Calculated properties

## titanium trisulfide in Cmcm
r²SCAN+rVV10 and r²SCAN results
effective longitudinal optical phonon frequency: 41 meV

## bismuth indate in Pnma
r²SCAN results
effective longitudinal optical phonon frequency: 50 meV

## LaGaOS2 in Pca21
r²SCAN results
effective longitudinal optical phonon frequency: 42 meV

## Zr2NiRuSb2 in I-42d
r²SCAN results
effective longitudinal optical phonon frequency: 32 meV

## LaEr3S6 in P21/m
r²SCAN results
effective longitudinal optical phonon frequency: 37 meV

## ZnS in P3m1
r²SCAN results
effective longitudinal optical phonon frequency: 42 meV

## Cu3POSe3 in Cm
r²SCAN results
effective longitudinal optical phonon frequency: 25 meV

## CuBe2GaTe4 in I-42m
r²SCAN+rVV10 and r²SCAN results
effective longitudinal optical phonon frequency: 37 meV

## Mg2TaN3 in C2/m
r²SCAN results
effective longitudinal optical phonon frequency: 78 meV

## Cd4TeSe3 in R3m
r²SCAN+rVV10 and r²SCAN results
effective longitudinal optical phonon frequency: 24 meV

## YSiSe3 in P21/c
r²SCAN results
effective longitudinal optical phonon frequency: 23 meV

## Ba3B2S6 in C2/c
r²SCAN+rVV10 and r²SCAN results
effective longitudinal optical phonon frequency: 27 meV